Calculated properties

Q: What does perturbation theory (r2SCAN) give for monoclinic Hg2CdS3 in Cc?
A: The electronic permittivity, as AMSET was given it is 8.6.

Task: estimate the perturbation theory (r2SCAN) result for hexagonal La3CuSnSe7 in P63.
Answer: electronic permittivity, as AMSET was given it 8.1